Computed values

| Compound | Symmetry | Method | Remark | Magnetic moment [μB/atom] |
|---|---|---|---|---|
| manganese(II) metasilicate (MnSiO₃) | #148 | r²SCAN+U | - | 0.00 |
| VBiO₃ | #9 | r²SCAN+U | - | 0.00 |
| ScGe₃N₅ | #194 | DFT-r2SCAN | - | 0.00 |
| SrAgNbO4 | C2/c | DFT-r2SCAN | - | 0.00 |
| Sn₂Ru₂Fe₂NbZr | #115 | r²SCAN+rVV10 | - | 0.00 |
| In3AsS6 | R-3 | r²SCAN+rVV10 | - | 0.00 |
| CdMg₂SeS₂ | #36 | r²SCAN+rVV10 | - | 0.00 |
| Ge₃Se₄ | #2 | DFT-r2SCAN | - | 0.00 |
| Sc₂B | #194 | DFT-r2SCAN | the magnetic order is undecided | 0.16 |
| CrNi₂CuO₆ | #2 | r²SCAN+U | - | 0.00 |
| pentatitanium trisilicide (Ti₅Si₃) | #140 | DFT-r2SCAN | - | 0.00 |
| MgIn2SnO6 | Pna21 | r²SCAN+rVV10 | - | 0.00 |